formula & system & theory & remark & shortest bond from adsorbate Cl to surface W [Å] & largest change in Si-Cl bond length on adsorption [Å] \\
\hline
SiMe3Cl adsorbed on bare WC(0001), ending in W & coverage 1.14 per nm², intact & r2SCAN+rVV10 & at best metastable, as a reacted form is lower in r2SCAN+rVV10 & 2.68 & 0.056 \\